crystal  space group  method  result
Sr₂AgAu₆Al  C2/m  r²SCAN  enthalpy of formation -0.52 eV per atom
La₅Co₂Cu  I4/mcm  r²SCAN  copper 3d occupation number per atom 9.7; occupied Cu 3d band centre relative to E_F -2.89 eV
K₃HPo  Pm3̄m  r2SCAN+rVV10  energy above hull (E_hull) 0.0 meV per atom; crystal binding energy relative to isolated atoms 2.32 eV per atom; crystal density 3.50 g/cm3; E_form (SOC) -0.766 eV per atom
K₂YUS₄  P2/m  HSE  calculated VBM–CBM gap 0.68 eV